Computed values

When K2GeBr6 in P4/mnc (on the lattice of K2SnBr6) is calculated with DFT-PBE, the electron effective mass m* is 0.57 m_0. When Al2B2N3P in Pmm2 is calculated with DFT (LDA), the electron effective mass m* is 0.34 m_0.